With r²SCAN+rVV10 shifted to the HSE06 gap, we obtain for Ba3AsP (space group Cmmm) a calculated absorption threshold measured from the band-gap energy of 0.05 eV, a direct optical absorption onset E$_{onset}$ at 10 μm⁻¹ of 1.74 eV, an α at 589 nm (direct transitions only) of 15 per μm and a limiting efficiency of a 0.5-micrometre-thick solar cell based on the direct absorption spectrum of 19.4 %. With r²SCAN shifted to the HSE06 gap, we obtain for Sr$_{2}$IrO$_{5}$ (space group Pnma) a calculated absorption threshold measured from the band-gap energy of 0.18 eV, a direct optical absorption onset E$_{onset}$ at 10 μm⁻¹ of 2.31 eV, an α at 589 nm (direct transitions only) of 0.81 per μm and a limiting efficiency of a 0.5-micrometre-thick solar cell based on the direct absorption spectrum of 18.8 %. Calculations on CsLi$_{2}$P (space group Pmmn) with r²SCAN+rVV10 shifted to the HSE06 gap yield a calculated absorption threshold measured from the band-gap energy of 0.57 eV, a direct optical absorption onset E$_{onset}$ at 10 μm⁻¹ of 2.60 eV, an α at 589 nm (direct transitions only) of 0.17 per μm and a limiting efficiency of a 0.5-micrometre-thick solar cell based on the direct absorption spectrum of 14.7 %. With r²SCAN shifted to the HSE06 gap, we obtain for RbAmO$_{2}$ (space group R$\bar{3}$m) a calculated absorption threshold measured from the band-gap energy of 0.05 eV, a direct optical absorption onset E$_{onset}$ at 10 μm⁻¹ of 2.50 eV, an α at 589 nm (direct transitions only) of 0.00 per μm and a limiting efficiency of a 0.5-micrometre-thick solar cell based on the direct absorption spectrum of 16.9 %. Calculations on Rb2SnBr5Cl (space group I4mm) with r²SCAN+rVV10 shifted to the HSE06 gap yield a calculated absorption threshold measured from the band-gap energy of 0.56 eV, a direct optical absorption onset E$_{onset}$ at 10 μm⁻¹ of 3.74 eV, an α at 589 nm (direct transitions only) of 0.00 per μm and a limiting efficiency of a 0.5-micrometre-thick solar cell based on the direct absorption spectrum of 6.1 %. With r²SCAN shifted to the HSE06 gap, we obtain for Rb$_{2}$NaTcF$_{6}$ (space group I4/mmm) a calculated absorption threshold measured from the band-gap energy of 1.83 eV, a direct optical absorption onset E$_{onset}$ at 10 μm⁻¹ of 8.29 eV, an α at 589 nm (direct transitions only) of 0.00 per μm and a limiting efficiency of a 0.5-micrometre-thick solar cell based on the direct absorption spectrum of 0.0 %. Calculations on ordered Sr$_{0.5}$Ca$_{1.5}$Si (space group Pmc2$_{1}$) with r²SCAN shifted to the HSE06 gap yield a calculated absorption threshold measured from the band-gap energy of 0.14 eV, a direct optical absorption onset E$_{onset}$ at 10 μm⁻¹ of 1.69 eV, an α at 589 nm (direct transitions only) of 50 per μm and a limiting efficiency of a 0.5-micrometre-thick solar cell based on the direct absorption spectrum of 23.9 %. Calculations on Mn$_{2}$Ti$_{3}$W(PO$_{4}$)$_{6}$ (space group R3) with r²SCAN+U shifted to the HSE06 gap yield a calculated absorption threshold measured from the band-gap energy of 0.03 eV, a direct optical absorption onset E$_{onset}$ at 10 μm⁻¹ of 1.88 eV, an α at 589 nm (direct transitions only) of 0.020 per μm and a limiting efficiency of a 0.5-micrometre-thick solar cell based on the direct absorption spectrum of 18.6 %.